Computed values

Formula  Case  Functional  Remark  Result
A-type lanthanum sesquioxide  interstitial K atom  DD-RSH-CAM  this charge state isn't settled  distance from the K atom to its nearest neighbour, O (charge +1) 2.48 Å; distance from the K atom to its nearest neighbour, O (charge -1) 2.45 Å
Si vacancy with added 4 H near the interface of nitrided SiO2 on 4H-SiC(11-20)  2.2 Å deep in the 4H-SiC, measured from interface 1  HSE06 hybrid DFT  one site in one model  net spin moment (charge state +2) 0.00 μB
ZrO2 (Pca2₁) doped with Sn at 12.5% of the cation sublattice  no applied stress, one SQS realization with cell contents Zr28Sn4O64  r²SCAN+rVV10  -  volume per cation site 33.94 Å³; mean polar displacement of the anions from their fluorite sites 0.266 Å
SnS-structured monolayer SnTe  at -2% strain along the zigzag axis with the other axis held, in a form with no polar shift, on the polar form's lattice  HSE06 on r²SCAN+rVV10 geometries  not checked against measurements; rough at this method's coarser settings  energy relative to the polar form 14.38 meV per 4-atom cell
abstraction reaction CoCl2 + CH3 → CoCl + CH3Cl in the gas phase  -  CCSD(T)//ωB97X-D3(BJ)  the same calculation in ωB97M-V missed its lab check on activation energies; the saddle lies below the separated products; part of the path wasn't followed, so the barrier may be higher; its basis overbinds saddles with such heavy atoms, so the barrier is probably too low  transition-state enthalpy at 298 K (relative to the separated reactants, triplet path) -0.6 kJ/mol
β-Si3N4(0001) (NH2: 6.0 nm⁻², NH: 6.0 nm⁻²)  band of the bend of NH bonded to two Si (2 modes per cell) at the reacting site after the step N-H* + SiH3(NiPr2) → N-SiH3* + HNiPr2, computational cell 1.5 nm² in area  rev-vdW-DF2  not checked against measurements; the product may have lower forms  infrared intensity (per cell, field normal to the surface) 83 km/mol
the gas-phase dissociative ionization e⁻ + InMe2Br → InMe2⁺ + Br + 2 e⁻  -  PBE0-D3(BJ)//ωB97X-D3(BJ)  not checked against measurements  thermochemical threshold energy at 0 K 9.59 eV
amorphous Ta2O5 with 4.7 OH per nm²  reaction O-H* + MoO2(acac)2 → O-MoO2(acac)* + Hacac (MoO2(acac)2 = bis(acetylacetonato)dioxomolybdenum), 1.27 nm² cell, gas at 10 Pa  transition-state theory on rev-vdW-DF2//r²SCAN+rVV10  not checked against measurements; one patch of a glass that a learned potential made; the slab has a lower form  Arrhenius activation energy of desorption of the gaseous product (250 °C) 0.83 eV; log10 of the rate constant of desorption of the gaseous product in s⁻¹ (250 °C) 10.5
gas-phase ion-pair dissociation e⁻ + GeH3Br → GeH3⁺ + Br⁻ + e⁻  -  B2GP-PLYP-D3(BJ)//ωB97X-D3(BJ)  not checked against measurements  thermochemical threshold energy at 0 K 8.16 eV
wurtzite GaN alloyed with In at 16.7% of the cation sites  no applied stress, one SQS realization with cell contents Ga40In8N48  r²SCAN+rVV10  not checked against measurements  static permittivity perpendicular to c (at fixed strain) 10.10; static permittivity along c (at fixed strain) 11.20
(010) surface of fluorinated β-Ga2O3, 11.6 F atoms/nm²  reaction Ga* + 3 F* + SiBr4(g) → Ga vacancy + GaF2Br(g) + SiFBr3(g) at a top Ga atom (originally bonded to 3 F and 2 O), periodic surface cell, 1.37 nm² in area  r²SCAN+rVV10  this method missed its lab check on which materials etch; the surface is metastable, as it has a lower form  overall reaction energy per atom removed 3.85 eV
gas-phase reaction Sb(iBu)Cl2 → SbCl2 + iBu  -  a collision-limit estimate on CCSD(T)//PBE0-D3(BJ)  not checked against measurements  log10 of an upper bound on the high-pressure rate constant in s⁻¹ (200 °C) -7.2; log10 of an upper bound on the high-pressure rate constant in s⁻¹ (300 °C) -2.5; log10 of an upper bound on the high-pressure rate constant in s⁻¹ (400 °C) 0.9